Computed values

Compound & Space group & Case & Functional & Remark & Result \\
\hline
W2NiAl3 & R-3m & - & r²SCAN & - & formation energy -0.29 eV per atom \\
ordered In0.5Ga0.5SeI & Cm & (010) biaxial strain, ε = +0.75% & PET-OMat-S+D3(BJ) (machine-learned potential) & without LO-TO splitting & highest zone-center phonon frequency 251 cm⁻¹ \\
Cd6S5Te & Cm & - & vdW-DF & doubtful: it includes the strain energy of another functional's geometry & formation energy -0.70 eV per atom \\
Ga6P5As & Pmm2 & - & HSE & - & calculated band gap 2.10 eV \\
ordered Mg0.2Hg0.8S0.2Se0.2Te0.6 & Cm & - & HSE & - & calculated band gap 0.22 eV \\
MgHgZnSe3 & Pmm2 & - & PET-OMat-S (machine-learned potential) & - & shear modulus (Hill average) 18.16 GPa; Young's modulus (Hill average) 48.23 GPa; Poisson's ratio (Hill average) 0.328; longitudinal speed of sound in a polycrystal 3.624 km/s; transverse speed of sound in a polycrystal 1.833 km/s; elastic Debye temperature 203.9 K \\
ordered Sc0.5Ga0.25Al0.25N & P2/m & [100] axis strained by +2%, remaining dimensions unchanged & TM & - & calculated band gap 1.19 eV \\
BaAgSi & P6_3/mmc & - & HSE & - & calculated band gap 0.00 eV \\
Pt2AgZn & Pmmm & - & GGA-PBEsol & - & bulk modulus 194 GPa \\
NiCu2 & P-3m1 & +2.25% uniaxial strain along [11-20], other dimensions held & GGA-PBEsol & - & density of states within about 0.2 eV of the Fermi level 0.609 states/eV per atom; mean Fermi velocity 4.657 10⁵ m/s; energy relative to the unstrained cell 5.336 meV/atom; uniaxial stress, positive in tension 6.540 GPa \\
ordered Cd0.125Zn0.875S0.875Se0.125 & P3m1 & - & HSE & - & calculated band gap 1.84 eV \\
Zn3WN4 & I-42m & - & HSE & - & lowest optical phonon at the zone centre (negative if imaginary) 149.6 cm⁻¹ \\
MgCd2Zn2S5 & Imm2 & +0.5% biaxial strain in the (001) plane & HSE & - & calculated smallest direct gap 2.757 eV; energy relative to the unstrained cell 0.234 meV/atom; mean in-plane stress, positive in tension 0.328 GPa \\
SnSc2Te4 & R-3m & - & r2SCAN+SOC & - & hole mass (harmonic mean over directions) 0.552 m_e \\
PtSi2 & Pnnm & - & optB88-vdW & - & formation energy -0.34 eV per atom \\
CaAl & P63/mmc & - & BEEF-vdW & doubtful & density of states within about 0.2 eV of the Fermi level 0.629 states/eV per atom \\